A complex of Ti on the Hf site and C on the O site in monoclinic HfO2 (charge -2, on the O site with 4 Hf at 2.14 to 2.25 Å, atom: Hf with 6 O at 2.06 to 2.27 Å and 1 C at 2.17 Å, 2.2 Å from the defect) was studied in DFT-r2SCAN, where its ground-state Bader charge of Hf equals 2.52 e and its Hf Bader charge variation ΔQ with respect to the perfect lattice equals -0.13 e.